{"formula": "bare Si(100), with buckled dimers (p(2×2))", "case": "Cl atom (in Cl4Ta; bonded to Ta; one of 3 alike) of reacted TaCl5 (split into Cl4Ta (on Si) and Cl (on Si)), coverage 0.85 per nm²", "xc": "HSE06 ΔSCF on r2SCAN+rVV10 geometries", "remark": "not checked against measurements; other products may be lower; less sure, as electrons probably drifted into a level that the hole pulls down", "Cl 2p3/2 core-level shift vs. the mean of the non-equivalent Ta-bonded Cl sites in gaseous TaCl5 [eV]": -1.78}
{"formula": "a-InGaZnO4", "case": "Ga atom (bonded to 4 O; 3.63 Å from the defect) at interstitial H (charge +1; as a hydroxyl; nearest metals Ga at 2.6 Å, In at 2.6 Å, Zn at 2.6 Å, Zn at 2.9 Å and Ga at 3.2 Å)", "xc": "DFT-r2SCAN", "remark": "such values missed their lab check; a learned potential made the glass; includes a lasting rearrangement of the glass", "⁷¹Ga QCC (C_Q) [MHz]": -11.7, "η (EFG)": 0.34}
{"formula": "[InF2(H2O)4]⁺(aq) = [InF2(OH)(H2O)3](aq) + H⁺(aq)", "xc": "r2SCAN-D4/SMD//B3LYP-D4 with no outer waters and a literature proton hydration energy", "remark": "the same calculation in ωB97M-V/SMD missed its lab check; the method's mean absolute error on like measurements is 4.0 log units; a structure keeps a stray imaginary mode", "acid dissociation constant (pKa) at 25 °C": 4.0}
{"formula": "aqueous-phase ligand exchange [Ni(H2O)6]²⁺ + H2PO2⁻ → [Ni(H2PO2)(H2O)5]⁺ + H2O", "case": "ligand, in any protonation state: hypophosphite", "xc": "PBE0-D3(BJ)/SMD//B3LYP-D4 with 12 explicit outer waters", "remark": "the same calculation in ωB97M-V/SMD missed its lab check; the method's mean absolute error on like measurements is 2.2 log units", "log10 of the complex formation constant at 25 °C": 3.2}
{"formula": "CH3CH(CH3)NCCH3 adsorbed on the Si-terminated CoSi2(111) surface", "xc": "rev-vdW-DF2", "net charge of the adsorbed species by Bader analysis [e]": -0.61, "work function change upon adsorption at one adsorbate per 1.12 nm² [eV]": -1.06, "highest unscaled harmonic adsorbate frequency ω_max [cm^-1]": 3025}
{"formula": "WOF4 + HCOOH → WO(HCOO)F3 + HF (gas-phase protonolysis)", "xc": "ωB97X-D3(BJ)", "r(W–F) of the reacting bond in the first reactant [angstrom]": 1.85, "Mayer bond order of the reacting W-F bond in the first reactant": 1.02, "Hirshfeld partial charge on the W atom of the first reactant [e]": 1.01, "R_H–O (reacting bond in reactant 2) [angstrom]": 0.97, "Mayer bond order of the second reactant's reacting hydrogen–oxygen bond": 0.95}
{"formula": "clean Ru(0001)", "case": "C atom (in C2H6Al; bonded to 3 H and Al) of the adsorbed product of the step AlMe3 → AlMe2* + Me*, adsorption density 0.99 nm⁻²", "xc": "r2SCAN on r2SCAN+rVV10 geometries", "remark": "the product may have lower forms", "atoms-in-molecules (AIM) charge on C in the ground state [e]": -0.65, "Bader atomic charge q(C) in the core-hole final state, hole charge counted [e]": -1.34, "number of electrons gained by the adsorbate on core-hole formation from Bader analysis, which overestimates the charge transfer": 0.64}
{"formula": "two-atom system of uncharged Li and Lu in free space", "case": "state: lowest found, energy reference: free atoms", "xc": "scalar-relativistic CCSD(T)", "remark": "not checked against measurements", "interaction energy at a separation of 0.125 Å [eV]": 9024.7, "interaction energy at a separation of 0.15 Å [eV]": 6459.8, "interaction energy at a separation of 0.2 Å [eV]": 3580.2, "interaction energy at a separation of 0.25 Å [eV]": 2159.5, "interaction energy at a separation of 0.3 Å [eV]": 1398.8, "interaction energy at a separation of 0.35 Å [eV]": 952.7}